Calculated properties

HSE06+D3 run on WMoSe4 (Cm, #8), 4 GPa finished: distance from W to its farthest first-shell neighbor = 2.500 Å, volume change = -7.701 %
PET-OMAD-S (machine-learned potential) run on CsTlCu2Br4 (I222, #23) finished: frequency of the highest optical mode at Γ in the computed cell = 307.4 1/cm
DFT-LDA run on Cs2CdZrO4 (I-4) (remark: doubtful) finished: reciprocal of the direction-averaged inverse hole effective mass = 2.771 mₑ
r2SCAN meta-GGA run on BeZn2PbTe4 (P-42m, #111) finished: calculated minimum direct band gap = 1.354 eV
PET-MAD-S 1.6 (machine-learned potential) run on CaZn3Au4 (P4/mmm) finished: shear modulus (VRH average) = 14.81 GPa, VRH Young's modulus = 42.07 GPa, elastic stiffness constant C11 = 119.1 GPa, elastic stiffness constant C12 = 62.24 GPa, elastic stiffness constant C13 = 79.91 GPa, elastic stiffness constant C33 = 107.8 GPa
r2SCAN meta-GGA run on BeZn3STe3 (R3m) finished: V/N = 24.6 A^3/atom
r2SCAN meta-GGA run on V2Ru (P-3m1), on the lattice of Ta2Ru finished: phonon-limited basal-plane resistivity at 300 K = 47.04 μΩ-cm, phonon-induced electrical resistivity in the c direction at 300 K = 37.42 μΩ-cm, electron-phonon coupling constant λ = 0.532, average distance an electron travels between collisions at 300 K = 4.900 nm
r2SCAN meta-GGA run on Ga3AlAs2Sb2 (Pmm2), +0.8% biaxial strain in the (100) plane (remark: without LO-TO splitting) finished: highest phonon wavenumber at q = 0 (without LO–TO splitting) = 352 1/cm
PET-OMat-S (machine-learned potential) run on YSc2AlN4 (R-3m, #166), 6 GPa finished: V/N = 11.2 A^3/atom
DFT-LDA run on InGa5PAs5 (Pmm2, #25) finished: E_form = -0.31 eV/atom
PET-OMAD-S (machine-learned potential) run on SrZn2SiAs (I4mm, #107) finished: bulk modulus B = 61 GPa
Stillinger-Weber (force field) run on Hg6ZnS2Se5 (R3m) finished: frequency of the lowest Γ-point optical mode (negative values denote imaginary frequencies) = 19.61 1/cm